We ran r²SCAN on Na as an interstitial at the interface of Si0.5Ge0.5 on Ge(001) (1.55×10¹⁴ per cm²) (remark: the alloy is an ordered stand-in) and found that its interstitial energy in the germanium interior with respect to the main interface site is 0.06 eV, its energy at an interstitial site in the interface with respect to the main interfacial site is 0.00 eV and its interstitial energy in the Si0.5Ge0.5 interior with respect to the main interface site is 0.03 eV.
When the HfO2(110) [Fm-3m]/AlInP2(100) [P-4m2] [zincblende (110)] interface is calculated with r2SCAN+rVV10 with HSE06 band edges, the band offset VBM(film) − VBM(substrate) is -3.18 eV and the band offset CBM(film) − CBM(substrate) is 0.07 eV.